DFT results

We ran r2SCAN+rVV10 on a Cl atom (bonded to Ga) of intact adsorbed GaCl3 on bare NiAl(110) surface (coverage 1.08 per nm²) (remark: at best metastable, as a reacted form is lower) and found that its d(Cl–Ga) is 2.14 Å and its height relative to the topmost heavy atom of the surface before adsorption is 3.7 Å.

When a Cl atom (bonded to Ga of the surface) of reacted BCl3 (split into BCl2 (on N) and Cl (on Ga)) on bare GaN(10-10) (coverage 1.01 per nm²) is calculated with r2SCAN+rVV10 (remark: other products may be lower), the d(Cl–Ga_surf) is 2.18 Å and the height relative to the topmost heavy atom of the surface before adsorption is 2.2 Å.

We ran r2SCAN+rVV10 on a Cl atom (bonded to Ga of the surface) of reacted HCl (split into Cl (on Ga) and H (on As)) on bare GaAs(110) surface (coverage 0.74 per nm²) (remark: other products may be lower) and found that its d(Cl–Ga_surf) is 2.22 Å and its height relative to the topmost heavy atom of the surface before adsorption is 1.4 Å.

When a Cl atom (bonded to Ga) of intact adsorbed GaCl3 on clean Si(100)-p(2×2) with buckled dimers (coverage 0.85 per nm²) is calculated with r2SCAN+rVV10 (remark: partly dissociated, with a bond stretched by over 18%; at best metastable, as a reacted form is lower), the d(Cl–Ga) is 2.12 Å and the height relative to the topmost heavy atom of the surface before adsorption is 3.7 Å.